Computed values

Calculations on an ordered alloy with Bi on 1 of 16 Mo sites in Mo [Im-3m] (neutral Mo15Bi cell of symmetry Pm-3m) with RPBE yield a mean lattice constant a (of the host's cell) of 3.207 Å.